First-principles data

MoSi2 (space group I4/mmm), randomly placed interstitial N atoms, 12.2 per 100 lattice sites
functional: DFT-PBEsol
remark: not fully relaxed
electronic density of states at the Fermi energy, N(E_F): 0.18 states/(eV atom)

an isolated pair of neutral Re and Bi atoms, lowest electronic state found, positive if the Bi end is positive
functional: scalar-relativistic r²SCAN
net electric dipole at a pair distance of 0.45 Å: -1.20 D
net electric dipole at a pair distance of 0.5 Å: -0.05 D
net electric dipole at a pair distance of 0.6 Å: 2.37 D
net electric dipole at a pair distance of 0.7 Å: 2.78 D
net electric dipole at a pair distance of 0.8 Å: 2.78 D
net electric dipole at a pair distance of 0.9 Å: 2.37 D

H-covered Ge(100)-(2×1) at 1 ML (one H per dimer atom), reaction Ge-H* + InMe3 → Ge-InMe2* + CH4 (ligand exchange on a hydrogen-ended surface), 1.28 nm² cell
functional: transition-state theory on ωB97M-V//r²SCAN+rVV10
remark: not checked against measurements
log10 k_ads→TS (k in s⁻¹) at 300 °C: 2.3
log10 k_ads→TS (k in s⁻¹) at 400 °C: 3.8

reaction SiI2OH* → SiI2* + OH* on CsCl-type RuSi(110)
functional: non-spin-polarized r²SCAN+rVV10//rev-vdW-DF2 in VASP
remark: the same calculation in rev-vdW-DF2 missed its lab check; these minima needn't be the lowest
forward barrier height from the neighbouring reactant-side minimum to the transition state: 1.197 eV
activation energy for the back reaction from the local minimum just after the saddle point: 0.146 eV

monoclinic CoSb2, r2SCAN structure, axes b < a < c
functional: DFT-PBEsol
average Fermi velocity: 3.00 ×10⁵ m/s

AlN (wurtzite), Zn content 8.33% and Ti content 8.33% of cation sites, (0001) film at -1% biaxial strain, one quasi-random Al40Zn4Ti4N48 cell
functional: r²SCAN+rVV10
mean Z* of N normal to the c axis: -2.59 e
mean Z*_33 of N (3 ∥ c): -2.79 e

AlN (wurtzite), B content 4.17% and Lu content 4.17% of cation sites, stress-free, one quasi-random Al44B2Lu2N48 cell
functional: DFT-r2SCAN
remark: the same calculation in HSE06 missed its lab check
computed band gap (counting any defect levels): 4.7 eV

adsorbate-free Ir(111), reaction Pt(MeCp)Me3 → C9H15Pt* + H* (dissociative adsorption), 1.02 nm² cell
functional: RPBE//r²SCAN+rVV10
remark: not checked against measurements
adsorption energy before reaction (negative if bound): 0.45 eV
product energy referenced to the separated reactants: 0.63 eV
reaction energy for the lowest-energy site found, from separated reactants to product: 0.54 eV

HCl(ads) → Cl(ads) + H(ads) on Mo(110) with 8.0 Cl atoms per nm² preadsorbed, 1.12 nm² cell
functional: r²SCAN+rVV10//rev-vdW-DF2
remark: the same calculation in rev-vdW-DF2 missed its lab check on clean surfaces' barriers; the layer rearranges into a higher form than its reference, and a lower one may exist; any barrier to entering the layer is left out; the saddle is mainly another motion than the bond's breaking
TS energy vs. gas-phase reactant: 0.28 eV

amorphous In-Ga-Zn oxide (In:Ga:Zn = 2:1:1), O atom (of a hydroxyl; neighbours In at 2.17 Å (which has 6 O), In at 2.25 Å (6 O), In at 2.29 Å (6 O); H at 0.967 Å; 0.97 Å from the defect) at interstitial H (charge +1; as a hydroxyl; nearest metals In at 2.7 Å, In at 2.7 Å, In at 2.8 Å, In at 3.2 Å and Ga at 3.4 Å)
functional: HSE06 ΔSCF on r²SCAN geometries
remark: a learned potential made the glass; without the cell's charged background, about 0.2 eV higher per unit of positive charge
O 1s BE shift vs. mean O BE of the defect-free film: 2.23 eV

OH-terminated α-cristobalite SiO2(101) (4.9 single silanols/nm²), etch step (*O)3SiF + HF(g) → (*O)2SiF2 + *OH (HF breaking the Si-O back bond), 1.63 nm² cell
functional: r²SCAN+rVV10
interatomic Si-F distance in the activated complex (bond made by the reaction): 1.90 Å
interatomic O-H distance in the activated complex (bond made by the reaction): 1.14 Å
F-H separation at the saddle point (bond broken in the reaction): 1.23 Å
Si-O separation at the saddle point (bond broken in the reaction): 1.76 Å
lower bound on the imaginary frequency of the first-order saddle point: 630 cm^-1

free pair of neutral carbon and iron atoms, lowest electronic state found, relative to the separate atoms
functional: scalar-relativistic PBE0
remark: not checked against measurements
potential energy of interaction with the atoms 0.1 Å apart: 11115.8 eV
potential energy of interaction with the atoms 0.125 Å apart: 7751.0 eV
potential energy of interaction with the atoms 0.15 Å apart: 5651.4 eV
potential energy of interaction with the atoms 0.2 Å apart: 3239.2 eV
potential energy of interaction with the atoms 0.25 Å apart: 1992.8 eV
potential energy of interaction with the atoms 0.3 Å apart: 1302.9 eV

reaction [B(OH)3] + H4SiO4 ⇌ [B(H3SiO4)(OH)2] + H2O in aqueous solution, ligand, in any protonation state: silicate
functional: ωB97M-V/SMD//B3LYP-D4 with 12 explicit outer waters plus a DLPNO-CCSD(T) correction found without them
remark: not checked against measurements, and ωB97M-V/SMD's mean absolute error on binding constants is 1.8 log units
log10(K_eq) at T = 25 °C: 0.5

interstitial oxygen in amorphous indium gallium zinc oxide (In:Ga:Zn = 1:4:1), at a site where it rests at charge 0 as a peroxide ion, with O bonded to Ga at 1.89 Å, In at 2.11 Å, and O bonded to Ga at 1.94 Å, Zn at 2.10 Å, Fermi level at the conduction band minimum, against ½O2
functional: DFT-HSE06
remark: a learned potential made the glass; not checked against measurements, and a related check on crystals missed; one site in one model
defect formation energy, q = 0: 1.09 eV
defect formation energy, q = -2: -1.54 eV

aqueous [MoOF4(H2O)], octahedral, singlet
functional: ωB97M-V/SMD//B3LYP-D4 with 12 explicit outer waters
net IAO charge on the outer-sphere waters: 0.14 e

P21/c Hf0.5Zr0.5O2 with 6.25% of the cations replaced by Dy, charge-balanced by O vacancies at 1.56% site concentration, stress-free, one quasi-random Hf15Zr15Dy2O63 cell
functional: DFT-HSE06
remark: not checked against measurements
mean optical dielectric constant: 4.32

P21/c Hf0.5Zr0.5O2 with 3.12% of the cations replaced by Ca, charge-balanced by O vacancies at 1.56% site concentration, clamped to the polar phase's (111) plane at 0% biaxial strain, in its own lowest orientation, one quasi-random Zr16Hf15CaO63 cell
functional: r²SCAN+rVV10
remark: the monoclinic phase is strongly distorted
mean Born charge of calcium: 2.56 e
mean Born charge of hafnium: 5.21 e
mean Born charge of zirconium: 5.28 e
mean Born charge of oxygen: -2.62 e

GaSe monolayer, free-standing, with one top-side Se point vacancy and one Rh atom, where it lands from above, in a periodic sheet of 63 atoms
functional: r²SCAN+rVV10
E_HOMO − E_vac (atom side): -5.86 eV
E_LUMO − E_vac (atom side): -5.38 eV

tetragonal (P42/nmc) ZrO2 with Gd on 12.5% of the cation sites, Ge on 6.25% of the cation sites and compensating vacancies on 3.12% of the O sites, stress-free, one quasi-random Zr26Gd4Ge2O62 cell
functional: DFT-HSE06
remark: not checked against measurements; the tetragonal cell is distorted, and is tetragonal only on average
short lattice constant of the pseudocubic cell: 5.108 Å
intermediate pseudo-cubic cell parameter: 5.151 Å
longest pseudocubic lattice parameter: 5.168 Å

clean copper (111) surface, inhibitor layer of hexanethiol (bound by HexSH → C6H13S* + ½ H2), 1.48 nm² cell, 0.7 molecules per nm²
functional: r²SCAN+rVV10
mean S-Cu bond length to the surface: 2.26 Å
mean q_B of the largest adsorbed fragment of each molecule: -0.40 e
change in the surface-normal dipole moment per cell compared with the uninhibited surface, positive if its positive end is on the vacuum side: 0.59 e Å

gas-phase dissociative ionization e⁻ + Ir(hfac)(C2H4) → Ir(hfac)⁺ + C2H4 + 2 e⁻, hfac: hexafluoroacetylacetonato
functional: PBE0-D3(BJ)//ωB97X-D3(BJ)
remark: not checked against measurements
thermochemical onset at 0 K: 10.46 eV

excess K atom in non-crystalline Ru50Ta50, relaxed from the largest voids, mean over sites
functional: PBEsol on r²SCAN geometries
remark: the same calculation in r2SCAN missed its lab check; a learned potential made the glass; single hops understate the barrier to diffusion
min E_m (single hop): 1.26 eV

Si, Au interstitial, in its lowest form at each charge
functional: DFT-HSE06
trace of the relaxation volume tensor for q = +1, E_F at the VBM: 18.4 Å³
defect relaxation volume in charge state +1 at E_F = E_CBM: 15.5 Å³
strain derivative of the defect formation energy, dE_f/dε, for biaxial tension in the (001) plane, q = +1, E_F at the VBM: -141 meV/%
strain derivative of the defect formation energy for uniaxial stress along [110] (tensile strain positive), charge state +1, E_F at the VBM, minimum over defect orientations: -78 meV/%
formation energy change per unit tensile strain under [110] uniaxial stress, highest value over orientations, q = +1, E_F at the valence band maximum: -54 meV/%

Co (space group No. 194), random distribution of interstitial carbon, 6.2 per 100 lattice sites, begun with parallel moments
functional: DFT-PBEsol
typical spacing from one carbon atom to the closest other carbon atom: 3.14 Å
typical d_NN(C→Co): 1.82 Å
typical spacing from one cobalt atom to the closest other cobalt atom: 2.40 Å

one H2O molecule on free-standing graphene with a six-atom hole (one ring) whose 6 rim atoms each carry one H
functional: r²SCAN+rVV10
vibrational zero-point correction to the saddle-point energy for permeation, measured from the free gas: 0.106 eV

the gas-phase protolysis PtCl2(CO)2 + CH3OH → Pt(CH3O)Cl(CO)2 + HCl
functional: r²SCAN-D4//ωB97X-D3(BJ)
remark: the same calculation in ωB97M-V missed its lab check on transition metals' reaction enthalpies
heat of reaction ΔH at 298 K: 64.2 kJ/mol

ScAg4 (space group I4/m), r2SCAN structure
functional: PBEsol + Boltzmann transport with a constant mean free path
remark: the same calculation in r2SCAN missed its lab check
Hall carrier concentration n_H at 295 K (from the magnitude of the mean R_H): 2.37 ×10²² cm⁻³
μ_H/λ at 295 K (mean free path λ in nm): 1.62 cm2/V·s

adsorbed Al(CH3)2 on the Al/Ni-terminated (110) surface of NiAl at a cyclopentadienyl precoverage of 3.7 nm⁻², 1.64 nm² cell
functional: RPBE//rev-vdW-DF2
remark: the same calculation in rev-vdW-DF2 missed its lab check on clean surfaces; an adsorbed state may be short-lived; the clean surface's cell may differ in width
ΔΔE_ads vs. clean surface (positive = weaker binding): 1.03 eV

anatase TiO2, substitutional Sb on the Ti site, in its lowest form at each charge
functional: DFT-HSE06
remark: not checked against measurements
lowest diagonal component of the elastic dipole tensor in its principal axes, for charge state +1 and a Fermi level at the valence band edge (positive if it swells the crystal): 6.4 eV
intermediate principal double-force moment of the defect (elastic dipole, positive = expansive), charge +1, Fermi level at the top of the valence band: 6.4 eV
maximum principal elastic dipole, charge +1, E_F − E_VBM = 0 (positive for expansion): 7.3 eV

the gas-phase dissociative electron attachment e⁻ + Zr(NMe2)(OH)2 → Zr(OH)2⁻ + NMe2
functional: PBE0-D3(BJ)//ωB97X-D3(BJ)
remark: not checked against measurements
thermochemical onset at 0 K: 3.48 eV

InAs (F-43m) with O on 6.25% of the As sites (1.1×10²¹ cm⁻³), periodic array of neutral dopants, at the undoped r2SCAN+rVV10 lattice, no spin-orbit coupling
functional: TASK on r²SCAN geometries
remark: not checked against measurements; its carriers are neither clearly free nor bound; the conduction band edge is ill-defined
shift of the lowest split CBM level upon doping: -0.904 eV
spectral weight of the lowest level formed by splitting of the conduction band edge E_c: 70 %
conduction band edge shift ΔE_c on doping (second-lowest split level): 1.519 eV
spectral weight of the second-lowest level of the split conduction band edge: 26 %

low-density amorphous structure of InGaZnO4 at 5.53 grams per cubic centimetre, Zn atom (neighbours O at 1.88, 1.88, 1.95 and 2.03 Å; nearest metal In at 2.96 Å; 3.88 Å from the defect) at interstitial H (charge +1; as a hydroxyl; nearest metals Zn at 2.4 Å, In at 2.6 Å, In at 2.7 Å, Ga at 2.9 Å and In at 3.4 Å)
functional: r²SCAN ΔSCF
remark: not checked against measurements; a learned potential made the glass; includes a lasting rearrangement of the glass; without the cell's charged background, about 0.2 eV higher per unit of positive charge
Zn 2p BE shift vs. mean Zn BE of the defect-free film: -0.25 eV